DFT results

Crystal; Space group; Case; Method; Remark; Result
β-Si3N4(10-10) with 4.5 NH2/nm² and 4.5 NH/nm²; -; loss peak (mostly the symmetric N-H stretch of hydrogen-bonded NH2 bonded to Si) in the infrared difference spectrum (after less before, reacting groups only, field normal to the surface, 20 cm-1 line width) of the step N-H* + SiMe3(NMe2) → N-SiMe3* + HNMe2, cell area 1.3 nm²; r²SCAN+rVV10; "such values missed their lab check in r2SCAN+rVV10; the product may have lower forms"; harmonic vibrational frequency 3420 1/cm
amorphous In-Ga-O with In:Ga = 3:1; -; In atom (bonded to 6 O at 2.09 to 2.37 Å), pristine, quenched model 6; r²SCAN with semicore states; "such values missed their lab check, which had only other elements; a learned potential made the glass"; QCC C_Q for In-115 111 MHz
CH3CHCH3(ads) → CH3CCH3(ads) + H(ads) on NiSi(010) (Ni/Si termination, b < a < c); -; -; r²SCAN+rVV10//rev-vdW-DF2; the same calculation in rev-vdW-DF2 missed its lab check; activation energy from the adsorbed reactant 1.19 eV
wurtzite gallium mononitride; P63mc; Ca(Ga)–P(N) complex, overall spin moment 1 μB when the defect charge is +2, 0 μB when it is +1, metastable arrangement when it is +2; HSE; "it has rearranged away from the named sites; one charge is never the lowest (negative U); such values missed their lab check"; "energy released on relaxing charge state +2 from the equilibrium geometry of charge state +1 to its own 0.57 eV; Huang-Rhys parameter for charge state +2, from the relaxed geometry of charge state +1 17; 1D effective phonon energy ħΩ, charge +2, +2/+1 CCD 28 meV; energy released on relaxing charge state +1 from the equilibrium geometry of charge state +2 to its own 0.77 eV; Huang-Rhys parameter for charge state +1, from the relaxed geometry of charge state +2 20; 1D effective phonon energy ħΩ, charge +1, +2/+1 CCD 33 meV"
amorphous In-Zn-O with In:Zn = 1:1; -; "In atom (with a share of the trapped electrons; neighbours O at 2.07, 2.15, 2.31 and 2.58 Å; nearest metal In at 2.67 Å; 2.65 Å from the defect) at interstitial H (charge -1; as a hydroxyl; nearest metals In at 2.6 Å, Zn at 2.6 Å, In at 2.6 Å, In at 2.9 Å and Zn at 2.9 Å)"; r²SCAN; "such values missed their lab check, which had only other elements; a learned potential made the glass; metals trap two of the electrons, and in HSE06 such forms are almost never as stable as charge +1; includes a lasting rearrangement of the glass"; "QCC C_Q for In-115 -364 MHz; electric-field-gradient (EFG) asymmetry η 0.83"
N_O near the SiO2/Al0.25Ga0.75N polar-face interfaces; -; 1.3 Å on the a-SiO2 side of interface 1, Al0.25Ga0.75N(0001) metal face, at a site bonded to 1 Ga + 2 Si; HSE; one site in one model; "net spin polarization N↑ − N↓ in charge state +1 0.00 Bohr magnetons; length of the shortest bond formed by the N atom, with O, charge state +1 1.567 Å; atomic charge of N in the intrinsic atomic orbital basis, charge state +1 -0.57 e"
zinc-blende aluminium arsenide; -; Be(Al)–V(As) complex, in the q = +2 charge state; r²SCAN; "such values missed their lab check; one k-point can split like atoms by about 0.3 eV"; "initial-state chemical shift of the As 3d binding energy with respect to the defect-free host, averaged over 3 atoms located 2.8 Å from the center of the defect 0.36 eV; initial-state chemical shift of the As 3d binding energy with respect to the defect-free host, averaged over 2 atoms located 4.3 Å from the center of the defect 0.77 eV; initial-state chemical shift of the As 3d binding energy with respect to the defect-free host, averaged over 3 atoms located 5.4 Å from the center of the defect 0.82 eV"
zinc-blende InP; F-43m; interstitial N; HSE; -; d_min(N–P), q = +2 1.63 Å
TiF4 adsorbed on Al-terminated γ-TiAl(110) precovered with 6.6 C2H5 per nm²; -; surface cell area 1.37 nm²; RPBE//rev-vdW-DF2; "the same calculation in rev-vdW-DF2 missed its lab check on clean surfaces; the surface itself rearranges; the layer rearranges into a higher form than its reference, and a lower one may exist; may include a further rebuilding of the surface"; "adsorption energy E_ads (negative = bound) 1.59 eV; ΔΔE_ads vs. clean surface (positive = weaker binding) 3.09 eV"
wurtzite AlN; P63mc; Be on Al's site next to interstitial H, charge -1, spin 1/2, about Cs symmetry, nucleus: Al with 4 N at 1.90 to 1.92 Å and 1 H at 2.05 Å, 2.05 Å from the atom with the most spin; r²SCAN on HSE06 geometries; "this charge is never the stable one; the sign means little, as η is near 1"; quadrupole coupling constant CQ(²⁷Al) -1.82 MHz
β-gallium sesquioxide; C2/m; Al(Ga)–Ca(Ga) complex, charge state -1, at the Ga site coordinated by 6 O at 1.94–2.07 Å; r²SCAN; -; "net Bader charge of one oxygen atom located 1.3 Å from the centre of the defect -1.44 e; net Bader charge of one oxygen atom located 1.5 Å from the centre of the defect -1.41 e; net Bader charge of one oxygen atom located 2.4 Å from the centre of the defect -1.39 e; net Bader charge of one oxygen atom located 2.5 Å from the centre of the defect -1.38 e; mean Bader charge on 2 O atoms at 2.7 Å from the defect centre -1.33 e; net Bader charge of one gallium atom located 2.7 Å from the centre of the defect 1.99 e"
first transition state in the aqueous cleavage of the Hf-O bond of Hf(OH)3-OHf(OH)3 (a cluster model of HfO2) by NH2OH (by its O); -; "3 further explicit waters, etchant at 1 mol/L, a path on which the metal first binds the new group; at this point: Hf-O forms"; B3LYP-D4/C-PCM; -; "interatomic distance r(Hf-O) for the bond to the departing group 2.146 Å; absolute value of the imaginary frequency 110 1/cm; internuclear distance of the nascent Hf–O bond 3.206 Å; angle between the incoming and leaving groups at the reaction center 75 deg"